Computed values

crystal  space group  system  functional  remark  result
Co3GeAl2  P4/mmm  -  DFT-HSE06  without LO-TO splitting  highest Γ-point phonon frequency 362 cm^-1
triclinic GaAgCl3Br  P1  -1% uniaxial strain along [100]  DFT-r2SCAN  -  average volume per atom 29.9 Å3/atom